Computed values

* rhombohedral KGeAs [R3m, #160]: r²SCAN+rVV10 hot-hole −dE/dt from polar LO-phonon emission 0.297 eV/ps, polar LO-phonon emission time τem of hot holes 38.4 fs, hot-hole effective mass 0.477 mₑ, dielectric factor 1/ε∞ − 1/ε_0 in the Fröhlich cooling rate 0.0220